Relaxed structures from a DFT study of interstitial O near the interface of amorphous HfO2 on amorphous In3GaZn2O8

They can include metastable forms and reference structures, such as a clean host or a free molecule. Learned potentials proposed many of the starting structures, and made any amorphous part.

A periodic cell (Ga10Hf40In30O161Zn20), relaxed in r2SCAN:
261
Lattice="11 0 0 0 11 0 0 0 26.6804" pbc="T T T"
O 4.372 5.762 0.301
In 1.76 9.224 0.259
O 5.101 10.871 0.482
Ga 0.857 4.038 0.729
O 3.511 8.24 0.727
In 9.634 1.794 0.942
O 10.521 5.345 0.885
Zn 5.012 1.682 1.085
O 0.466 7.715 1.089
O 7.066 5.318 1.389
Zn 6.965 7.403 1.393
O 7.451 9.613 1.468
O 8.916 7.321 1.594
In 9.66 9.354 1.792
O 0.577 2.574 1.903
Zn 5.795 3.983 1.931
O 0.741 10.125 1.921
O 1.964 4.987 1.978
In 4.853 9.448 2.002
In 1.835 0.891 2.087
In 3.685 6.455 2.096
Zn 7.251 0.348 2.318
In 8.913 5.215 2.317
O 3.549 2.059 2.42
O 6.423 2.166 2.45
Ga 0.77 6.403 2.383
O 9.277 0.353 2.47
O 5.433 7.545 2.721
O 9.133 3.149 2.756
O 3.132 10.341 3.022
Zn 3.087 3.737 3.3
O 4.691 4.885 3.257
O 2.154 7.274 3.285
O 5.795 10.629 3.559
O 10.557 5.859 3.652
Zn 4.283 0.815 3.844
In 1.576 9.155 3.791
Zn 7.659 2.433 3.92
O 10.328 9.05 3.916
In 10.98 3.356 3.952
O 0.71 1.213 4.23
O 7.998 5.549 4.24
In 9.952 0.09 4.526
In 5.959 6.35 4.46
In 9.302 7.33 4.676
O 1.865 3.805 4.782
O 7.316 8.014 4.837
O 8.004 0.642 4.905
In 6.66 9.853 5.338
O 3.953 6.486 5.39
O 3.517 1.428 5.451
O 7.103 3.062 5.671
O 9.863 3.614 5.671
Ga 8.158 4.593 5.882
O 1.838 8.982 5.868
In 1.546 1.276 6.207
In 2.575 5.059 6.275
O 6.396 5.453 6.328
O 4.748 9.781 6.333
O 10.709 0.058 6.532
O 9.849 7.952 6.568
O 4.194 7.006 6.766
Ga 4.282 0.506 6.859
In 7.665 1.401 6.924
Zn 5.593 3.619 6.946
Ga 3.353 8.672 6.857
Zn 0.271 9.17 7.024
O 7.492 10.336 7.198
O 5.612 1.575 7.421
O 8.861 5.307 7.446
O 3.841 4.12 7.534
O 1.027 5.552 7.496
O 2.702 0.183 7.714
In 10.569 3.998 7.715
Zn 5.991 6.506 7.841
O 0.887 2.307 7.937
Ga 9.027 7.072 7.928
O 9.076 2.306 8.108
In 10.32 0.573 8.6
O 2.924 8.208 8.63
O 7.42 7.653 8.654
O 6.289 3.87 8.878
O 0.516 9.762 8.909
Zn 1.354 6.712 9.036
In 7.017 9.819 9.138
O 10.313 7.041 9.257
Zn 5.439 1.439 9.44
Zn 2.012 2.179 9.485
In 2.625 10.068 9.546
In 4.36 4.453 9.582
O 4.876 10.493 9.626
O 7.279 1.065 9.729
O 5.279 6.427 9.663
In 8.037 3.377 9.767
O 10.052 4.259 9.829
O 9.079 10.04 9.761
O 3.924 2.454 9.92
O 2.672 5.663 10.195
Ga 10.488 8.787 10.294
O 10.438 1.268 10.538
In 3.721 7.405 10.66
O 2.226 0.614 10.784
Ga 9.776 5.944 10.795
O 1.165 7.829 10.811
In 6.956 7.067 10.906
O 7.975 5.283 11.146
O 6.512 9.077 11.105
O 1.609 3.074 11.232
In 8.568 0.59 11.296
O 9.093 7.687 11.325
O 3.414 9.2 11.592
Ga 5.072 10.168 11.58
In 10.579 3.09 11.691
O 8.463 2.717 11.78
Zn 0.715 0.402 11.915
In 3.546 1.986 11.987
O 4.026 4.113 12.091
In 2.023 4.91 12.091
O 10.786 9.706 12.101
O 10.832 5.282 12.199
O 5.396 0.926 12.252
O 5.233 6.821 12.401
In 1.325 8.355 12.828
Zn 8.067 4.284 12.91
O 7.994 10.658 13.018
In 9.081 8.785 13.117
O 10.752 1.518 13.195
Ga 4.973 5.179 13.214
O 2.257 6.512 13.452
O 2.567 1.005 13.577
O 5.151 9.861 13.641
O 6.392 4.178 13.756
O 1.19 3.916 13.946
O 10.643 7.57 13.947
Zn 5.787 8.031 13.901
O 7.639 7.663 14.028
Hf 6.339 0.411 14.205
O 9.243 4.635 14.406
Hf 0.048 5.656 14.405
Zn 3.351 10.384 14.359
Hf 1.164 2.061 14.708
O 2.229 8.785 14.726
Zn 9.779 0.715 14.755
O 4.326 5.328 14.973
O 5.205 1.953 15.062
O 8.062 0.411 15.394
Hf 3.11 6.971 15.39
O 0.479 10.95 15.395
Zn 8.296 6.721 15.524
O 4.882 7.985 15.642
O 10.419 2.424 15.709
Hf 5.828 3.914 15.727
O 1.512 5.845 15.954
O 2.467 2.414 16.222
O 5.818 10.764 16.152
O 7.496 2.808 16.343
O 10.014 5.981 16.275
O 3.099 10.76 16.308
Hf 9.254 3.901 16.417
O 6.983 5.441 16.365
Hf 1.362 9.742 16.669
Hf 4.345 1.241 16.827
O 7.646 7.946 17.025
Hf 5.809 8.93 17.167
Hf 7.795 0.931 17.317
O 4.693 3.42 17.323
O 2.518 7.836 17.324
O 10.811 8.302 17.387
O 0.121 4.108 17.619
Hf 0.638 6.432 17.709
O 9.494 10.686 17.65
Hf 2.002 3.326 17.916
O 8.62 4.635 18.222
O 5.947 1.281 18.299
O 9.222 2.061 18.281
Hf 7.083 6.02 18.331
Hf 9.037 8.812 18.319
O 5.308 7.376 18.397
O 4.501 9.883 18.519
O 7.229 10.034 18.494
O 1.299 10.662 18.486
O 3.368 1.902 18.672
O 2.198 5.167 18.755
O 0.894 2.123 19.124
Hf 10.487 0.548 19.237
O 5.979 4.829 19.346
Hf 3.6 8.128 19.332
Hf 5.247 3.008 19.424
Hf 10.046 3.653 19.437
O 10.681 5.848 19.527
O 8.362 7.18 19.471
O 1.473 7.689 19.733
O 10.007 9.477 20.002
Hf 5.915 10.69 20.018
Hf 2.517 0.658 20.072
O 6.832 2.444 20.494
O 4.533 1.024 20.715
O 9.836 1.915 20.718
O 8.729 4.489 20.742
Hf 1.535 5.754 20.66
O 3.628 6.593 20.677
O 2.738 9.681 20.713
O 5.124 9.03 20.902
O 0.659 0.164 21.008
O 0.496 3.965 21.048
O 4.296 3.675 21.137
Hf 9.309 6.334 21.133
Hf 0.72 9.056 21.181
O 7.361 10.668 21.362
O 2.324 1.899 21.717
O 0.115 6.95 21.896
Hf 7.5 3.469 21.988
Hf 0.337 2.117 22.08
O 8.04 7.61 22.063
Hf 4.413 5.467 22.208
O 6.429 5.193 22.359
O 2.28 5.593 22.546
Hf 4.174 2.123 22.642
Hf 3.933 9.096 22.556
Hf 8.246 9.525 22.626
O 1.988 8.523 22.798
O 10.26 9.377 22.788
O 8.866 5.364 23.097
O 4.208 10.994 23.1
O 8.947 2.591 23.246
O 6.222 2.336 23.256
O 4.856 7.347 23.265
O 4.083 4.02 23.635
O 0.648 0.64 23.736
O 0.484 3.215 23.814
Hf 7.26 6.6 23.764
Hf 1.376 6.841 23.822
O 7.303 8.663 24.227
O 8.659 10.903 24.222
Hf 9.778 4.159 24.507
Hf 7.584 1.667 24.649
O 3.278 1.812 24.577
Hf 10.54 10.215 24.687
O 3.739 9.15 24.836
O 6.154 0.191 24.918
O 10.943 5.881 24.89
O 5.773 5.753 24.968
O 2.835 6.26 25.041
Hf 4.144 0.061 25.235
O 0.613 8.469 25.232
Hf 1.22 1.847 25.285
O 8.076 3.481 25.46
O 8.394 6.292 25.495
Hf 3.9 4.306 25.608
Hf 4.515 7.362 25.581
Hf 7.301 9.873 26.067
O 10.884 0.517 26.212
O 10.622 3.073 26.181
Zn 6.958 4.834 26.221
O 9.315 9.122 26.206
O 2.191 3.501 26.256
Hf 10.063 7.091 26.342
O 2.425 0.277 26.509
O 6.099 8.24 26.504
O 7.971 0.927 26.604
O 5.264 3.238 26.651

A periodic cell (Ga10Hf40In30O161Zn20, charge +2, net moment 2 μB), relaxed in r2SCAN:
261
Lattice="11 0 0 0 11 0 0 0 26.6804" pbc="T T T"
O 7.911 0.986 0.027
In 1.721 9.251 0.23
O 4.374 5.75 0.32
O 5.032 0.071 0.533
Ga 0.864 4.091 0.75
O 3.466 8.273 0.713
In 9.668 1.841 0.945
O 10.531 5.401 0.919
Zn 5.119 1.952 0.97
O 0.381 7.827 1.141
O 7.021 5.278 1.435
Zn 6.921 7.381 1.419
O 7.479 9.64 1.439
O 8.858 7.324 1.595
In 9.647 9.378 1.782
In 1.952 0.973 1.889
In 4.889 9.488 1.887
O 0.746 10.252 1.892
O 0.622 2.622 1.967
O 1.956 5.11 1.953
Zn 7.277 0.447 2.131
In 3.668 6.545 2.088
O 3.578 2.252 2.323
In 8.902 5.246 2.342
Ga 0.73 6.489 2.416
O 9.274 0.411 2.477
Zn 5.933 4.139 2.481
O 6.31 2.247 2.604
O 9.138 3.174 2.766
O 5.404 7.625 2.752
O 3.195 10.503 2.95
Zn 3.005 3.884 3.214
O 2.119 7.393 3.288
O 5.893 10.662 3.436
Zn 4.521 0.961 3.464
O 4.599 5.07 3.455
O 10.512 5.923 3.668
In 1.566 9.317 3.661
O 10.272 9.091 3.88
Zn 7.753 2.424 3.973
In 0.012 3.341 4.01
O 7.878 5.602 4.244
O 0.762 1.228 4.392
In 9.93 0.118 4.507
In 9.229 7.372 4.633
O 1.859 4.006 4.74
In 5.76 6.585 4.659
O 7.28 8.08 4.901
O 7.995 0.703 4.951
O 3.862 1.632 5.306
O 4.166 2.862 5.25
In 6.629 9.946 5.254
O 9.781 3.629 5.634
O 3.795 6.94 5.646
O 7.033 3.103 5.698
O 1.796 9.448 5.746
Ga 8.082 4.647 5.86
In 2.591 5.295 6.197
O 4.687 9.729 6.204
In 1.473 0.843 6.324
O 6.283 5.509 6.378
O 9.898 7.833 6.541
Ga 3.296 8.505 6.461
O 10.511 10.951 6.55
Zn 5.487 3.612 6.911
In 7.593 1.431 6.962
Zn 0.24 9.103 6.977
O 7.334 10.364 7.177
O 5.531 1.598 7.432
Ga 4.575 0.039 7.5
O 3.813 4.302 7.537
O 8.796 5.242 7.483
O 1.004 5.475 7.472
In 10.58 3.913 7.655
O 2.782 0.271 7.806
O 0.834 2.155 7.906
Ga 9.141 6.98 7.944
O 9.061 2.318 8.078
Zn 6.314 6.074 8.181
O 2.755 8.11 8.187
In 10.247 0.563 8.591
O 6.304 4.057 8.819
O 7.544 7.525 8.75
O 0.453 9.751 8.836
Zn 1.454 6.693 8.951
In 7.067 9.641 9.073
O 4.995 10.399 9.218
O 10.417 7.008 9.293
Zn 2.092 1.946 9.356
In 2.526 9.735 9.542
Zn 5.503 1.415 9.598
In 4.298 4.46 9.617
O 7.333 1.17 9.698
In 8.037 3.377 9.741
O 9.043 10.017 9.747
O 10.065 4.223 9.8
O 5.259 6.423 9.837
O 3.959 2.423 9.87
O 2.62 5.664 10.227
Ga 10.482 8.784 10.262
O 10.422 1.194 10.538
O 2.276 0.443 10.693
O 1.34 8.061 10.707
Ga 9.796 5.893 10.78
In 7 7.057 11.008
In 3.749 7.186 11.14
O 6.568 9.099 11.08
O 1.646 2.959 11.184
O 8.002 5.248 11.15
In 8.536 0.566 11.293
O 9.141 7.658 11.334
O 3.596 9.189 11.46
In 10.595 3.026 11.617
Ga 5.174 10.086 11.734
O 8.478 2.692 11.765
Zn 0.757 0.377 11.865
In 3.517 1.914 11.919
O 4.061 4.093 12.045
O 5.41 0.889 12.128
In 2.015 4.794 12.106
O 10.778 9.688 12.082
O 10.862 5.242 12.18
O 5.402 6.781 12.545
In 1.302 8.333 12.805
Zn 8.043 4.211 12.906
O 7.993 10.651 13.03
O 2.608 6.612 13.138
In 9.119 8.788 13.121
O 10.8 1.497 13.168
Ga 4.978 5.107 13.251
O 2.588 0.976 13.544
O 5.199 9.857 13.683
O 6.384 4.093 13.784
O 1.227 3.923 13.945
O 10.69 7.492 13.882
Zn 5.871 8.022 14.036
O 7.716 7.671 14.063
Hf 6.377 0.438 14.27
O 9.197 4.567 14.413
Hf 10.96 5.574 14.389
Zn 3.354 10.38 14.369
Zn 9.805 0.715 14.736
Hf 1.185 2.032 14.702
O 2.246 8.766 14.652
O 4.309 5.311 14.983
O 5.19 1.933 15.076
O 8.089 0.438 15.401
Hf 3.135 7.002 15.357
O 0.503 10.939 15.382
Zn 8.288 6.72 15.585
O 10.448 2.427 15.683
O 4.889 7.993 15.689
Hf 5.816 3.911 15.768
O 1.483 5.919 15.819
O 2.47 2.385 16.223
O 5.857 10.768 16.168
O 9.993 5.951 16.256
O 3.116 10.723 16.301
O 7.476 2.803 16.365
Hf 9.249 3.862 16.443
O 6.939 5.461 16.384
Hf 1.36 9.737 16.7
Hf 4.337 1.218 16.854
O 7.647 7.96 17.046
Hf 5.82 8.946 17.222
Hf 7.798 0.933 17.34
O 4.662 3.416 17.339
O 2.501 7.839 17.273
O 10.803 8.295 17.374
O 0.141 4.125 17.592
Hf 0.648 6.421 17.657
O 9.493 10.7 17.66
Hf 2.022 3.328 17.913
O 9.239 2.098 18.248
O 8.624 4.66 18.218
O 5.947 1.286 18.309
Hf 9.049 8.821 18.339
Hf 7.076 6.032 18.357
O 5.312 7.399 18.432
O 4.5 9.921 18.527
O 7.235 10.047 18.524
O 1.294 10.679 18.482
O 3.364 1.89 18.672
O 2.192 5.196 18.71
O 0.895 2.148 19.124
Hf 10.487 0.577 19.24
Hf 5.243 3.009 19.439
Hf 10.058 3.695 19.438
O 5.983 4.827 19.358
Hf 3.609 8.165 19.376
O 10.685 5.888 19.502
O 8.349 7.203 19.49
O 1.496 7.735 19.737
O 10.019 9.499 19.998
Hf 5.913 10.721 20.046
Hf 2.508 0.684 20.092
O 6.832 2.431 20.499
Hf 1.538 5.793 20.638
O 3.632 6.59 20.648
O 4.523 1.053 20.724
O 9.825 1.96 20.711
O 8.723 4.517 20.738
O 2.727 9.72 20.736
O 5.096 9.052 20.909
O 0.642 0.198 21.008
O 0.497 4.006 21.036
O 4.288 3.698 21.131
Hf 9.307 6.364 21.137
Hf 0.711 9.085 21.192
O 7.344 10.677 21.396
O 2.308 1.935 21.716
O 0.113 6.994 21.883
Hf 7.505 3.473 21.984
Hf 0.326 2.154 22.077
O 8.042 7.63 22.092
Hf 4.415 5.501 22.197
O 6.43 5.2 22.38
O 2.275 5.646 22.531
Hf 4.161 2.163 22.642
Hf 3.914 9.144 22.585
Hf 8.208 9.541 22.676
O 1.969 8.574 22.822
O 10.221 9.42 22.798
O 4.22 0.042 23.109
O 8.885 5.381 23.091
O 6.203 2.365 23.261
O 8.901 2.616 23.291
O 4.802 7.374 23.267
O 4.046 4.07 23.614
O 0.616 0.68 23.721
O 0.454 3.259 23.814
Hf 7.282 6.584 23.785
Hf 1.363 6.872 23.817
O 7.271 8.642 24.274
O 8.613 10.926 24.292
O 3.229 1.847 24.549
Hf 9.747 4.207 24.539
Hf 7.519 1.733 24.699
Hf 10.523 10.255 24.683
O 10.948 5.911 24.91
O 3.753 9.207 24.851
O 6.149 0.195 24.95
O 5.779 5.814 24.987
O 2.818 6.306 25.055
Hf 4.141 0.128 25.241
O 0.6 8.504 25.229
Hf 1.195 1.905 25.254
O 8.1 3.508 25.531
O 8.406 6.269 25.505
Hf 3.877 4.333 25.58
Hf 4.503 7.387 25.561
Hf 7.321 9.873 26.053
O 10.853 0.58 26.201
O 10.651 3.136 26.215
O 5.372 3.169 26.249
O 9.318 9.14 26.204
O 2.216 3.491 26.313
Zn 6.81 4.73 26.287
Hf 10.04 7.102 26.352
O 2.388 0.309 26.476
O 6.018 8.33 26.588

A periodic cell (Ga10Hf40In30O161Zn20), relaxed in r2SCAN:
261
Lattice="11 0 0 0 11 0 0 0 26.6804" pbc="T T T"
O 4.364 5.716 0.326
In 1.734 9.245 0.264
O 5.093 10.974 0.497
O 3.472 8.233 0.719
Ga 0.867 4.096 0.76
In 9.653 1.842 0.948
O 10.485 5.378 0.867
Zn 5.098 1.859 1.028
O 0.377 7.809 1.133
O 7.017 5.287 1.417
Zn 6.907 7.381 1.429
O 7.466 9.641 1.455
O 8.851 7.333 1.571
In 9.644 9.378 1.786
O 0.591 2.608 1.914
O 0.74 10.227 1.906
In 1.917 0.97 1.97
O 1.917 5.1 1.965
In 4.845 9.477 1.95
In 3.65 6.435 2.124
Zn 7.263 0.404 2.237
O 3.595 2.164 2.337
In 8.897 5.268 2.333
Zn 5.95 4.097 2.44
Ga 0.748 6.488 2.415
O 9.274 0.404 2.462
O 6.443 2.248 2.468
O 5.379 7.585 2.749
O 9.16 3.202 2.751
O 3.17 10.449 2.958
O 2.136 7.378 3.285
O 4.646 5.008 3.471
O 5.845 10.661 3.485
Zn 3.242 3.614 3.605
Zn 4.408 0.905 3.731
O 10.512 5.94 3.654
In 1.565 9.283 3.703
Zn 7.763 2.433 3.931
O 10.273 9.096 3.886
In 0.013 3.407 3.972
O 7.902 5.635 4.232
O 0.739 1.284 4.295
In 9.967 0.14 4.504
In 5.769 6.578 4.663
In 9.24 7.383 4.664
O 1.825 3.983 4.816
O 8.02 0.694 4.904
O 7.281 8.088 4.898
O 4.31 2.508 5.07
In 6.645 9.952 5.292
O 3.594 1.28 5.566
O 7.09 3.102 5.625
O 9.807 3.684 5.637
O 3.814 6.907 5.658
Ga 8.076 4.657 5.846
O 1.837 9.328 5.758
In 2.569 5.299 6.245
In 1.536 1.157 6.268
O 6.274 5.454 6.34
O 4.734 9.688 6.268
O 10.643 0.05 6.523
Ga 3.34 8.466 6.498
Zn 5.319 3.501 6.613
O 9.899 7.928 6.557
In 7.612 1.476 6.91
Zn 0.302 9.181 6.965
O 7.486 10.394 7.156
Ga 4.423 0.191 7.322
O 5.575 1.621 7.427
O 3.792 4.268 7.514
O 8.779 5.315 7.463
O 0.959 5.555 7.48
In 10.55 3.981 7.662
O 2.667 0.287 7.852
O 0.829 2.27 7.938
Ga 9.134 7.053 7.94
O 9.055 2.332 8.087
Zn 6.384 5.986 8.153
O 2.799 8.098 8.238
In 10.265 0.58 8.559
O 7.514 7.556 8.727
O 6.328 4.075 8.869
O 0.453 9.759 8.86
Zn 1.444 6.728 8.969
In 7.004 9.703 9.02
O 4.941 10.461 9.103
O 10.39 7.033 9.31
Zn 2.097 1.961 9.363
Zn 5.471 1.429 9.475
In 4.312 4.469 9.526
In 2.573 9.797 9.5
O 7.296 1.182 9.739
O 9.019 10.028 9.732
In 8.015 3.357 9.767
O 10.032 4.247 9.813
O 5.254 6.445 9.796
O 3.956 2.447 9.889
O 2.631 5.653 10.224
Ga 10.469 8.808 10.252
O 10.415 1.202 10.522
O 2.289 0.462 10.725
O 1.347 8.049 10.716
Ga 9.775 5.914 10.792
In 6.984 7.085 10.944
O 6.538 9.134 11.039
In 3.744 7.217 11.058
O 1.633 2.969 11.202
O 7.991 5.281 11.188
In 8.529 0.552 11.274
O 9.116 7.682 11.34
O 3.595 9.209 11.459
In 10.589 3.035 11.602
Ga 5.169 10.108 11.748
Zn 0.746 0.383 11.841
O 8.486 2.691 11.793
In 3.533 1.932 11.925
O 4.04 4.081 12.098
In 2.022 4.809 12.097
O 10.774 9.694 12.078
O 5.413 0.895 12.211
O 10.862 5.264 12.186
O 5.381 6.797 12.521
In 1.308 8.34 12.795
Zn 8.043 4.232 12.907
O 7.994 10.654 13.032
In 9.115 8.792 13.123
O 10.812 1.497 13.165
Ga 4.977 5.126 13.245
O 2.58 6.612 13.18
O 2.612 1.002 13.571
O 5.197 9.845 13.695
O 6.388 4.123 13.797
O 10.691 7.511 13.893
O 1.224 3.936 13.954
Zn 5.859 8.007 14.023
O 7.711 7.705 14.1
Hf 6.371 0.438 14.258
O 9.201 4.588 14.419
Hf 10.97 5.591 14.384
Zn 3.353 10.389 14.368
Zn 9.805 0.722 14.721
Hf 1.188 2.047 14.689
O 2.24 8.782 14.657
O 4.315 5.322 14.989
O 5.203 1.943 15.092
Hf 3.128 7.002 15.343
O 8.089 0.46 15.397
O 0.497 10.943 15.389
Zn 8.296 6.722 15.59
O 10.445 2.43 15.679
O 4.884 7.991 15.69
Hf 5.814 3.922 15.77
O 1.486 5.92 15.833
O 2.467 2.386 16.227
O 5.859 10.77 16.172
O 10.002 5.961 16.263
O 3.119 10.728 16.307
O 7.48 2.82 16.375
Hf 9.259 3.87 16.438
O 6.938 5.473 16.389
Hf 1.364 9.741 16.693
Hf 4.34 1.224 16.855
O 7.647 7.959 17.057
Hf 5.817 8.945 17.216
Hf 7.798 0.941 17.335
O 4.651 3.423 17.343
O 2.497 7.844 17.276
O 10.801 8.302 17.38
O 0.148 4.125 17.593
Hf 0.654 6.431 17.666
O 9.489 10.703 17.662
Hf 2.03 3.331 17.915
O 9.242 2.1 18.248
O 8.63 4.665 18.214
O 5.949 1.291 18.31
Hf 9.047 8.825 18.344
Hf 7.084 6.035 18.359
O 5.313 7.402 18.435
O 4.501 9.918 18.527
O 7.233 10.049 18.523
O 1.295 10.68 18.481
O 3.367 1.888 18.676
O 2.197 5.199 18.715
O 0.9 2.148 19.121
Hf 10.492 0.579 19.239
O 5.98 4.832 19.347
Hf 5.246 3.014 19.447
Hf 10.063 3.696 19.438
Hf 3.608 8.163 19.379
O 10.688 5.884 19.503
O 8.355 7.205 19.496
O 1.494 7.732 19.735
O 10.019 9.503 20.001
Hf 5.912 10.714 20.046
Hf 2.51 0.682 20.097
O 6.838 2.451 20.499
Hf 1.536 5.79 20.645
O 4.528 1.05 20.726
O 9.832 1.956 20.707
O 8.721 4.514 20.724
O 3.632 6.593 20.657
O 2.729 9.717 20.733
O 5.098 9.048 20.909
O 0.644 0.193 21.009
O 0.497 4.004 21.036
O 4.282 3.697 21.13
Hf 9.305 6.356 21.151
Hf 0.712 9.083 21.198
O 7.348 10.671 21.387
O 2.306 1.932 21.718
O 0.114 6.99 21.879
Hf 7.51 3.486 21.998
Hf 0.323 2.148 22.092
O 8.043 7.624 22.092
Hf 4.407 5.497 22.215
O 6.421 5.2 22.375
O 2.269 5.644 22.535
Hf 3.922 9.129 22.596
Hf 4.163 2.155 22.651
Hf 8.219 9.538 22.672
O 1.978 8.566 22.817
O 10.236 9.402 22.796
O 4.205 0.031 23.106
O 8.864 5.365 23.079
O 6.205 2.364 23.244
O 8.921 2.612 23.274
O 4.824 7.361 23.264
O 4.043 4.056 23.615
O 0.611 0.68 23.723
O 0.463 3.259 23.81
Hf 7.26 6.593 23.796
Hf 1.367 6.872 23.835
O 7.27 8.657 24.257
O 8.631 10.928 24.251
Hf 9.751 4.202 24.543
O 3.234 1.838 24.553
Hf 7.536 1.71 24.685
Hf 10.522 10.246 24.697
O 3.77 9.188 24.848
O 6.149 0.195 24.913
O 10.934 5.915 24.888
O 5.765 5.785 24.991
O 2.816 6.296 25.05
O 0.61 8.504 25.237
Hf 4.143 0.111 25.251
Hf 1.194 1.892 25.273
O 8.075 3.512 25.492
O 8.398 6.279 25.482
Hf 3.884 4.294 25.594
Hf 4.497 7.367 25.605
Hf 7.292 9.887 26.076
O 10.868 0.557 26.205
O 10.631 3.115 26.188
O 9.301 9.144 26.194
O 5.34 3.118 26.293
O 2.191 3.501 26.286
Zn 6.787 4.693 26.292
Hf 10.026 7.1 26.352
O 2.407 0.301 26.493
O 7.947 0.964 26.64
O 6.051 8.283 26.56
